| Compound | Symmetry | Method | Result |
|---|---|---|---|
| trigonal HfVSe$_3$Te | P3m1 | rVV10+SOC | magnetization M 0.20 Bohr magnetons per atom |
| Hg2SiGeP4 | I-4 | HSE06 | theoretical E$_g$^dir 1.449 eV; harmonic mean of the directional hole effective masses 0.211 m_e |